Calculated properties

Crystal & Space group & Case & Functional & Remark & E$_{vac}$ − E$_F$ [eV] & observed \\
\hline
Zr$_3$O (zirconium oxide) & - & film with its surfaces parallel to the (11$\bar{2}$0) planes, thickness ≈ 11 Å, Sn substituted for the outermost Zr & r²SCAN & - & 4.65 & - \\
Zr3Au2Zn4 & C2/m & (001) surface, 7.0 Å film & HSE06 & - & 4.07 & - \\
CaScSe2 & P4/nmm & (100) surface, 7.9 Å film & HSE06 & - & 2.61 & - \\
intermetallic AgIn$_8$(101) slab & I4/mmm, No. 139 & 8.2 Å slab & r²SCAN & doubtful: the cells may differ in a second way, such as a distortion that only some of them made, so their differences needn't come from the stated change & 3.84 & - \\
intermetallic Cu$_8$Sn(110) slab & I4/mmm, No. 139 & 11.0 Å slab & HSE06 & - & 4.35 & - \\
intermetallic Au$_4$CuGa & - & film with its surfaces parallel to the (010) planes, ~11 Å slab cut parallel to {001} of the tetragonal parent structure, with Pd occupying the outermost Au sites & r²SCAN & - & 4.86 & - \\
intermetallic CaHg & - & film with its surfaces parallel to the (110) planes, slab thickness of about 10 Å & LDA & doubtful: the run may have ended in a false, metastable or unconverged electronic or spin state & 3.42 & - \\
WPd8 & I4/mmm & (110) surface, 5.8 Å film & PBEsol & - & 4.93 & - \\
Nb3Br8 & - & Hf substituting for Nb in a sheet, 1 in 9 & HSE06 & doubtful & 4.47 & - \\
Sc$_5$S$_6$ (scandium sulfide) & C2/m, No. 12 & (010)-oriented surface, 10.9 Å slab & PBEsol & - & 3.47 & - \\
tetragonal yttrium disilicide(110) slab & - & 11.1 Å slab & r²SCAN & - & 3.89 & YSi2 (phase not stated): work function 3.48 eV (thermionic emission) \\
intermetallic Pd$_6$NiAl$_2$ & - & film with its surfaces parallel to the (001) planes, ~12 Å slab cut parallel to {110} of the tetragonal parent structure, with Mg occupying the outermost Al sites & PBEsol & - & 4.53 & - \\